Calculated properties

Formula	Symmetry	Theory	Result
Ag1 Ga1 Hg1 Se3	C2221	r²SCAN+rVV10	maximum eigenvalue of the hole effective-mass tensor 1.99 m_0; energy separation to the next band at the valence band maximum 0.22 eV; minimum interband spacing to the next-higher band over near-edge electron states 0.97 eV; minimum splitting between the top two valence bands near the VBM 0.05 eV
tetradymite-type Sb2Te2Se	-	r²SCAN+rVV10	maximum eigenvalue of the hole effective-mass tensor 0.141 m_0; energy separation to the next band at the valence band maximum 1.45 eV; hole effective mass averaged in the layer plane 0.14 m_0